Simulation summary

Ti₂CaSrO₆ (Imm2)
functional: HSE06
remark: doubtful: it includes the strain energy of another functional's geometry
formation energy referenced to the Imma phases of CaTiO₃ and SrTiO₃: 9.248 meV/atom